When tetragonal MgAg$_{2}$Cu (No. 139) is calculated with DFT-LDA, the theoretical electronic band gap is 0.00 eV. We ran HSE06 hybrid DFT on the orthorhombic PdPt$_{3}$Ge$_{2}$(010) surface (No. 26) (15.2 Å slab) and found that its theoretical electronic band gap is 0.00 eV.